- interstitial O defect in the near-interface region of a SiO2/4H-SiC(11-20) stack, 0.0 Å deep in the amorphous SiO2 measured from interface #1, number of Si bonds 3 for charge +2 e and 2 for charge -2 e: HSE06 (remark: one site in one model; a metastable level; includes a wider rearrangement of the stack; the defect moves or rebonds away from this site; its depth differs with its charge; this method missed its lab check) +2/+1 trap level above the valence band edge of 4H-SiC 1.35 eV, (+2/+1) level below EC of 4H-SiC 1.78 eV, Fermi level above the amorphous SiO2 VBM at which charge states +2 and +1 have equal formation energy 3.76 eV, depth of the (+2/+1) defect level below the conduction band edge of amorphous SiO2 3.71 eV, +1/0 trap level above the valence band edge of 4H-SiC 0.70 eV, (+1/0) level below EC of 4H-SiC 2.43 eV